Calculations on Ir5Ni in No. 123 with GGA-PBEsol yield a DOS within ~0.2 eV of E_F of 1.058 states/eV per atom.
With SOGGA, we obtain for Zn4Si in I-42m (on the lattice of Au4Si) a DOS within ~0.2 eV of E_F of 0.346 states/eV per atom, an intraband plasma frequency ω_p (isotropic average) of 7.723 eV, a basal-plane Drude plasma energy ħω_p of 7.225 eV, a bare c-axis plasma frequency ω_p,c of 8.632 eV, a ρ × λ (directional average) of 9.270 10⁻¹⁶ Ω m² and a ρ_0λ within the basal plane of 10.61 10⁻¹⁶ Ω m².
Calculations on LuCo2Ge2 in I4/mmm (+3% uniaxial strain along [001]) with GGA-PBEsol yield a DOS within ~0.2 eV of E_F of 0.499 states/eV per atom, a total energy per atom referenced to zero strain of 6.161 meV atom⁻¹ and a σ_uniaxial (tensile > 0) of 4.811 GPa.
Calculations on T′-La2PdO4 in I4/mmm with LDA yield a DOS within ~0.2 eV of E_F of 0.514 states/eV per atom.
Calculations on WV3N4 in No. 25 (in the WMo3N4 lattice) with GGA-PBEsol yield a DOS within ~0.2 eV of E_F of 0.427 states/eV per atom.
Calculations on LiMn3S4F2 in No. 164 (+2% uniaxial strain parallel to [11-20]) with MS-B86bl yield a DOS within ~0.2 eV of E_F of 0.289 states/eV per atom, a spin polarisation in the vicinity of the Fermi level of 73.09 % and a maximum atom-resolved spin moment of 4.295 μ_B.
With GGA-PBEsol, we obtain for Ti2S in No. 194 a DOS within ~0.2 eV of E_F of 0.702 states/eV per atom, an intraband plasma frequency ω_p (isotropic average) of 2.006 eV, a basal-plane Drude plasma energy ħω_p of 2.064 eV, a bare c-axis plasma frequency ω_p,c of 1.885 eV, a ρ × λ (directional average) of 24.86 10⁻¹⁶ Ω m² and a ρ_0λ within the basal plane of 23.41 10⁻¹⁶ Ω m².
Calculations on Ti6C in No. 162 with GGA-PBEsol yield a DOS within ~0.2 eV of E_F of 0.937 states/eV per atom.
With BEEF-vdW, we obtain for LuHBr in No. 166 (in the LuHCl lattice) a DOS within ~0.2 eV of E_F of 0.127 states/eV per atom.
With r²SCAN, we obtain for HfNi5 in No. 65 (biaxially strained by -1.5% in the (100) plane) (remark: doubtful: the average over energy may be far from the value at the Fermi level itself, and can even change the other way) a DOS within ~0.2 eV of E_F of 0.989 states/eV per atom.
With GGA-PBEsol, we obtain for In4S3 in No. 166 (remark: doubtful) a DOS within ~0.2 eV of E_F of 0.396 states/eV per atom.
Calculations on Pt2CuAu in No. 139 (in the Pt2CuZn lattice) with LDA yield a DOS within ~0.2 eV of E_F of 1.031 states/eV per atom and an average v_F of 3.387 10⁵ m/s.